Computed values

CuNbS₃ (No. 62) | DFT-r2SCAN | volume 20.0 Å³/atom
Nb₂Re (No. 164), (11-20) surface plane | DFT-r2SCAN | surface energy 2.81 J/m2
Sr₅Pt₂Ag₂Sb₄Cl₂ (No. 166) | DFT-r2SCAN | formation energy -1.32 eV/atom
wolframite-type ScNbO4 (P2/c), (010) surface | HSE06, as a correction to r2SCAN+rVV10 | ionisation energy by HSE06 8.09 eV | electron affinity by HSE06 at the most stable face 2.96 eV
BaSrSi₄ (No. 62) | HSEsol | calculated least direct gap 1.23 eV | calculated band gap with spin-orbit coupling 1.11 eV | density 3.55 g/cm³ | energy above competing phases 17 meV/atom
Cu2NS4 (P2/m) | r2SCAN+rVV10 | formation energy -0.12 eV/atom
KAu₃Ga₄ (No. 123) | DFT-r2SCAN | bulk modulus 60 GPa
CsRbAg2PdTe3 (P21/m), (001) surface | RPBE (remark: relaxed again to a c axis 7% longer than its try's) | adsorption energy of O by RPBE 1.47 eV